At the PBE+D3(BJ) level, rock salt zinc(II) selenide (remark: doubtful) shows a N(E) within ~0.2 eV of E_F of 0.268 states/eV per atom.
According to DFT (PBEsol), Al2GaP2As (I-4m2) has an average volume per atom of 21.1 Å³ per atom.
At the DFT (PBEsol) level, AgAl (P-3m1) shows an average Fermi velocity of 8.566 10⁵ m/s, a G_Hill of 26.90 GPa, a VRH-averaged elastic modulus E of 74.12 GPa, a stiffness matrix element C11 of 137.0 GPa, a stiffness matrix element C12 of 80.38 GPa and a stiffness matrix element C13 of 76.03 GPa.
At the MACE-MPA-0 (machine-learned potential) level, MoV2 (Fd-3m) shows a heat of formation of 0.01 eV per atom.
According to SCAN, HfWRuC (P-6m2) has a N(E) within ~0.2 eV of E_F of 0.436 states/eV per atom.
At the WC level, hcp elemental silver shows an ab-plane ρ × λ of 8.086 10⁻¹⁶ Ω m² and a ρλ product along [001] of 8.764 10⁻¹⁶ Ω m².
According to MACE-MPA-0 (machine-learned potential), HfTaSi (Ima2) has a heat of formation of -0.64 eV per atom.
According to DFT (PBEsol), hcp Cd (P63/mmc) (at 1 GPa) has a bulk elastic modulus of 62 GPa. Experimentally, Cd (P63/mmc) at ambient pressure has a bulk modulus of 44.8 GPa (isothermal, piston-cylinder compression).